Calculated properties

Formula & Space group & System & Functional & Remark & Result \\
\hline
Fe1 Pd1 Si2 Zr1 (100) surface & #119 & 3.9 Å film & PBE+rVV10L & doubtful & DOS near E$_F$ (about ±0.2 eV) 0.767 states/eV per atom \\
S1 Sn1 Te1 & #156 & ultrathin sheet, 1 layer & rev-vdW-DF2 & - & DOS near E$_F$ (about ±0.2 eV) 0.432 states/eV per atom \\
Bi1 Sn1 & - & thin (001)-oriented layer, about 10 Å thick, with Al for the outermost Sn & LDA & doubtful & DOS near E$_F$ (about ±0.2 eV) 0.547 states/eV per atom \\
CdIn2 & - & (001) film, about 8 Å thick ({111} on the underlying cubic axes) & WC & doubtful: the k-mesh, or the interpolation on it, may be too coarse & DOS near E$_F$ (about ±0.2 eV) 0.639 states/eV per atom \\
Li2MgCd & Fm-3m & - & PBE & - & DOS near E$_F$ (about ±0.2 eV) 0.366 states/eV per atom; ⟨v$_F$⟩ 9.675 10⁵ m/s \\
Co1 Ni2 Si6 (100) surface & #139 & 7.6 Å film & PBE & - & DOS near E$_F$ (about ±0.2 eV) 0.275 states/eV per atom \\
Cr1 P1 Ti1 & #189 & - & PBE & - & DOS near E$_F$ (about ±0.2 eV) 0.551 states/eV per atom \\
ZnAl2 & P-3m1 & - & PBEsol & - & DOS near E$_F$ (about ±0.2 eV) 0.340 states/eV per atom; ⟨v$_F$⟩ 13.16 10⁵ m/s \\
Tl2WCl6 & Fm-3m & - & PBE & - & DOS near E$_F$ (about ±0.2 eV) 1.209 states/eV per atom \\
fcc Rh & - & - & PBEsol & - & DOS near E$_F$ (about ±0.2 eV) 1.356 states/eV per atom; ⟨v$_F$⟩ 5.890 10⁵ m/s \\
TeSe & P4/mmm & - & SCAN & - & DOS near E$_F$ (about ±0.2 eV) 0.593 states/eV per atom \\
Co1 Ni2 (0001) surface & #164 & 6.0 Å film & PBEsol & - & DOS near E$_F$ (about ±0.2 eV) 1.393 states/eV per atom; electron spin polarization in an energy window around E$_F$ -77.84 %; maximum site-projected spin moment 1.787 Bohr magnetons \\